Calculations on the (10-11) surface of SnTe2 (P-3m1) (9.3 Å film) with optB86b-vdW yield an electronic density of states near the Fermi level (within about 0.2 eV) of 0.770 states/eV per atom.
With DFT-r2SCAN, we obtain for HfPdNiAl(11-20) surface (P-6m2) (8.3 Å film) an electronic density of states near the Fermi level (within about 0.2 eV) of 0.575 states/eV per atom.
Calculations on Mn2Fe5Al (I4/mmm) with PBEsol+SOC yield an electronic density of states near the Fermi level (within about 0.2 eV) of 1.250 states/eV per atom, a largest local spin magnetic moment μ_spin of 2.401 μ_B and a maximum absolute local orbital moment of 0.050 μ_B.
Calculations on CaLaCo4Ge4(101) surface (P4/mmm) (14.8 Å film) with DFT-HSE06 yield an electronic density of states near the Fermi level (within about 0.2 eV) of 0.311 states/eV per atom.
With HISS, we obtain for the (100) surface of SrAg2GaS4 (I-42m) (6.7 Å film) an electronic density of states near the Fermi level (within about 0.2 eV) of 0.374 states/eV per atom.
With DFT (LDA), we obtain for Mn3Co3Si2(11-20) surface (R3m) (7.9 Å film) an electronic density of states near the Fermi level (within about 0.2 eV) of 0.826 states/eV per atom, a spin polarisation in the vicinity of the Fermi level of -14.80 % and a largest local spin magnetic moment μ_spin of 4.009 μ_B.
Calculations on SrAu5Zn(100) surface (I-4m2) (3.6 Å film) with DFT-PBEsol yield an electronic density of states near the Fermi level (within about 0.2 eV) of 0.358 states/eV per atom.
Calculations on the (101) surface of Nb5Mo4Cu (P4/mmm) (9.4 Å film) with DFT-HSE06 yield an electronic density of states near the Fermi level (within about 0.2 eV) of 0.634 states/eV per atom.
Calculations on BaMg3La2(101) surface (P4/mmm) (11.4 Å film) with r2SCAN+D3(BJ) yield an electronic density of states near the Fermi level (within about 0.2 eV) of 1.158 states/eV per atom.
Calculations on Ba2In(100) surface (Pnma) (11.7 Å film) with vdW-DF-cx yield an electronic density of states near the Fermi level (within about 0.2 eV) of 0.824 states/eV per atom.
With r2SCAN+D3(BJ), we obtain for a two-dimensional (2D) nanosheet of Cu2TiTe3 (P21/m) (2 layers) an electronic density of states near the Fermi level (within about 0.2 eV) of 0.191 states/eV per atom.
Calculations on SrMgAg2In2(11-20) surface (P-3m1) (9.4 Å film) with DFT-r2SCAN (remark: doubtful) yield an electronic density of states near the Fermi level (within about 0.2 eV) of 0.562 states/eV per atom.
Calculations on the (100) surface of Sc2ZrO (Cmmm) (7.2 Å film) with DFT-PBEsol yield an electronic density of states near the Fermi level (within about 0.2 eV) of 1.125 states/eV per atom.
Calculations on RhAl3(11-20) surface (P63/mmc) (8.5 Å film) with MS0 yield an electronic density of states near the Fermi level (within about 0.2 eV) of 0.327 states/eV per atom.
Calculations on HfCo6Zn5(010) surface (Cmmm) (6.1 Å film) with BEEF-vdW yield an electronic density of states near the Fermi level (within about 0.2 eV) of 1.142 states/eV per atom, a spin polarisation in the vicinity of the Fermi level of -61.47 % and a largest local spin magnetic moment μ_spin of 0.775 μ_B.
Calculations on RuNiCuAl2(110) surface (I4mm) (8.4 Å film) with DFT-r2SCAN yield an electronic density of states near the Fermi level (within about 0.2 eV) of 0.512 states/eV per atom.
With DFT-r2SCAN, we obtain for HfFeGe(001) surface (P4/nmm) (12.4 Å film) an electronic density of states near the Fermi level (within about 0.2 eV) of 0.388 states/eV per atom.
With r2SCAN+SOC, we obtain for SrPdCuGe2(100) surface (I-4m2) (4.3 Å film) an electronic density of states near the Fermi level (within about 0.2 eV) of 0.446 states/eV per atom.
With DFT-r2SCAN, we obtain for the (110) surface of B2 PtAl (Pm-3m) (6.5 Å film) an electronic density of states near the Fermi level (within about 0.2 eV) of 0.398 states/eV per atom.
With r2SCAN+D3(BJ)-ATM, we obtain for the (11-20) surface of AgZnGa (P3m1) (7.3 Å film) an electronic density of states near the Fermi level (within about 0.2 eV) of 0.378 states/eV per atom.
Calculations on Y3Al(111) surface (Pm-3m) (10.9 Å film) with LDA (VWN) yield an electronic density of states near the Fermi level (within about 0.2 eV) of 1.469 states/eV per atom.
With r2SCAN+SOC, we obtain for YbNi2Si2(100) surface (I4/mmm) (7.8 Å film) (remark: doubtful) an electronic density of states near the Fermi level (within about 0.2 eV) of 2.641 states/eV per atom.
Calculations on MgScNiCu (F-43m) with DFT-r2SCAN yield an electronic density of states near the Fermi level (within about 0.2 eV) of 0.642 states/eV per atom and a Fermi velocity averaged over the Fermi surface of 5.576 10⁵ m/s.
Calculations on HfTa2Al2 (P4/mbm) with r2SCAN+SOC yield an electronic density of states near the Fermi level (within about 0.2 eV) of 0.495 states/eV per atom.
With DFT-HSE06, we obtain for Sc3SnO(100) surface (P4/mbm) (12.3 Å film) an electronic density of states near the Fermi level (within about 0.2 eV) of 0.548 states/eV per atom.
With BLYP, we obtain for Rh2Pd (I4/mmm) an electronic density of states near the Fermi level (within about 0.2 eV) of 1.808 states/eV per atom and a Fermi velocity averaged over the Fermi surface of 3.295 10⁵ m/s.
Calculations on TaCrN(10-10) surface (P31m) (8.7 Å film) with r2SCAN+rVV10 (remark: doubtful: the run may have ended in a false, metastable or unconverged electronic or spin state) yield an electronic density of states near the Fermi level (within about 0.2 eV) of 0.550 states/eV per atom and a spin polarisation in the vicinity of the Fermi level of 50.50 %.
Calculations on Ba4Sr3Ca2(100) surface (C2/m) (9.0 Å film) with DFT-r2SCAN yield an electronic density of states near the Fermi level (within about 0.2 eV) of 2.179 states/eV per atom.
With WC, we obtain for B2 VRu(110) surface (12.6 Å film) an electronic density of states near the Fermi level (within about 0.2 eV) of 1.349 states/eV per atom.
With DFT-HSE06, we obtain for the (10-10) surface of Hf6AuAs2 (P-62m) (19.3 Å film) an electronic density of states near the Fermi level (within about 0.2 eV) of 0.580 states/eV per atom.
Calculations on IrNi3B2(100) surface (C2/m) (11.3 Å film) with DFT-HSE06 yield an electronic density of states near the Fermi level (within about 0.2 eV) of 0.318 states/eV per atom.
With DFT-r2SCAN, we obtain for Sr2Ni3(100) surface (Immm) (8.4 Å film) an electronic density of states near the Fermi level (within about 0.2 eV) of 1.113 states/eV per atom.